Simulation summary

Crystal	Symmetry	Theory	Remark	Formation energy referenced to the I4mm phases of BaMg2AgIn and BaMg2CuIn [meV per atom]
orthorhombic In3Ag2CuMg6Ba3	Fmm2	PET-OMAD-S (machine-learned potential)	doubtful: the cell and its end members may not have kept one structure	0.456
orthorhombic In3AgCu2Mg6Ba3	Fmm2	DFT (PBEsol)	doubtful: the cell and its end members may not have kept one structure	-3.160